Calculated properties

rev-vdW-DF2 gives Ni/Si-terminated NiSi(111) with adsorbed CCNH₂ a closest C(ads)–Si(surf) contact of 1.88 angstrom, a closest C(ads)–Ni(surf) contact of 2.14 angstrom, a d(C–C) in the adsorbate of 1.43 angstrom, a d(C–N) in the adsorbate of 1.33 angstrom and a d(N–H) in the adsorbate of 1.02 angstrom.
rev-vdW-DF2 predicts that CHCHCHC adsorbed on Si-terminated C49-TiSi2(021) (axes a < c < b) has a closest C(ads)–Si(surf) contact of 1.87 angstrom, a closest C(ads)–Ti(surf) contact of 2.31 angstrom, a longest carbon-carbon bond length in the adsorbate of 1.46 angstrom and a maximum C-H bond length within the adsorbate of 1.11 angstrom.
rev-vdW-DF2 gives CH₂C adsorbed on the Si-terminated CoSi₂(111) surface a closest C(ads)–Si(surf) contact of 1.85 angstrom, a closest C(ads)–Co(surf) contact of 1.95 angstrom, a d(C–C) in the adsorbate of 1.33 angstrom and a maximum C-H bond length within the adsorbate of 1.10 angstrom.
rev-vdW-DF2 gives cyclo[C(CH)CCHCHCH]* on Si-terminated PtSi(011) (lattice axes b < a < c) a closest C(ads)–Si(surf) contact of 1.84 angstrom and a longest carbon-carbon bond length in the adsorbate of 1.50 angstrom.
rev-vdW-DF2 predicts that cyclo-[CH₂CH₂CHCHCH] on Si-terminated NiSi₂(111) has a closest C(ads)–Si(surf) contact of 1.95 angstrom and a longest carbon-carbon bond length in the adsorbate of 1.56 angstrom.
rev-vdW-DF2 predicts that CH3C(CH2)(CH3)N adsorbed on Si-terminated tetragonal MoSi2(112) precovered with 16.9 Si per nm² (1.24 nm² cell) (remark: the surface itself rearranges; the layer rearranges into a lower form than its reference) has a closest C(ads)–Si(surf) contact of 1.95 angstrom, a closest N(ads)–Si(surf) contact of 1.76 angstrom, a longest carbon-carbon bond length in the adsorbate of 1.57 angstrom and a d(C–N) in the adsorbate of 1.51 angstrom.